We ran hybrid DFT (HSE06) on the (10$\bar{1}$0) surface plane of hexagonal Sr$_2$Au$_3$Ga$_6$ (space group P$\bar{6}$2m, #189) (film thickness 13.6 Å) and found that its mean density of states in a window of roughly ±0.2 eV centred on E$_F$ is 0.308 states/eV per atom.